Computed values

Ca₂PdSi₃ (space group #69) was studied in r²SCAN, where its mean interband ε2 from 800 to 2500 nm equals 17. Within r²SCAN, PrPtSn (space group Pnma) is found to have a mean interband ε2 from 800 to 2500 nm of 26. TiPd₂Cu (space group #139) was studied in r²SCAN, where its mean interband ε2 from 800 to 2500 nm equals 21. Within r²SCAN, V₂Re (space group #139) is found to have a mean interband ε2 from 800 to 2500 nm of 40. Within r²SCAN, iron (space group #166) is found to have a mean interband ε2 from 800 to 2500 nm of 25. Ca₂Ag₂Zn (space group #127) was studied in r²SCAN, where its mean interband ε2 from 800 to 2500 nm equals 32. Within r²SCAN, Zr₄C₂S (space group #166) is found to have a mean interband ε2 from 800 to 2500 nm of 31. Within r²SCAN, ZrPd₉Te₂ (space group #123) is found to have a mean interband ε2 from 800 to 2500 nm of 35.